Computed values

| Formula | Symmetry | Theory | Mean distance from Ge to its 3 nearest neighbours [Å] | Mean distance from Sn to its 3 nearest neighbours [Å] |
|---|---|---|---|---|
| SnGeC₂ | P2₁/m | DFT-PBE | 2.047 | 2.210 |
| SnGeSi₅C₅ | Cm | DFT-r2SCAN | 1.983 | 2.763 |